Calculated properties

According to HSE06 hybrid DFT, Zn2PSe4 (space group I-42m) (remark: doubtful: it includes the strain energy of another functional's geometry) has a formation energy from the elements of -0.34 eV atom⁻¹.
At the DFT (PBEsol) level, Mn2Fe2InGa3 (space group Fmmm) (remark: not the ground state) shows an average bond length from In to its 12 closest atoms of 2.665 Å.